CCSD(T)//ωB97X-D3(BJ) gives the gas-phase dissociative ionization e⁻ + ZnMe(SiH3) → Zn(SiH3) + CH3⁺ + 2 e⁻ (remark: not checked against measurements) a thermodynamic threshold (T = 0 K) of 12.92 eV.

ωB97M-V//ωB97X-D3(BJ) gives the gas-phase dissociative electron attachment e⁻ + SiEt2Cl → SiEt2 + Cl⁻ (remark: not checked against measurements) a thermodynamic threshold (T = 0 K) of 0.13 eV.

PBE0-D3(BJ)//ωB97X-D3(BJ) predicts that the gas-phase dissociative ionization e⁻ + BMe(NMe2) → B(NMe2)⁺ + CH3 + 2 e⁻ (remark: not checked against measurements) has a thermodynamic threshold (T = 0 K) of 11.31 eV.

PBE0-D3(BJ)//ωB97X-D3(BJ) predicts that the gas-phase dissociative ionization e⁻ + Ta(NtBu)Br2 → Ta(NtBu)Br⁺ + Br + 2 e⁻ (remark: not checked against measurements) has a thermodynamic threshold (T = 0 K) of 11.43 eV.

B2GP-PLYP-D3(BJ)//ωB97X-D3(BJ) gives the OH⁺ + AsO$_{2}$ + 2e⁻ fragmentation channel of gas-phase AsO$_{2}$(OH) under electron impact (remark: not checked against measurements) a thermodynamic threshold (T = 0 K) of 16.06 eV.

CCSD(T)//ωB97X-D3(BJ) gives dissociative ionization of gas-phase MoOClI by electron impact to give MoOCl⁺ + I + 2e⁻ (remark: not checked against measurements; some of this molecule's thresholds have a large triples correction) a thermodynamic threshold (T = 0 K) of 11.37 eV.

B2GP-PLYP-D3(BJ)//ωB97X-D3(BJ) predicts that dissociative electron attachment to gas-phase MoO$_{2}$Cl$_{2}$(py) yielding O⁻ and MoOCl$_{2}$(py) (py: pyridine) (remark: not checked against measurements; a ground state's spin is unsure) has a thermodynamic threshold (T = 0 K) of 4.53 eV.

ωB97M-V//ωB97X-D3(BJ) predicts that the gas-phase dissociative electron attachment e⁻ + ScMe3 → ScMe2⁻ + CH3 (remark: not checked against measurements) has a thermodynamic threshold (T = 0 K) of 2.20 eV.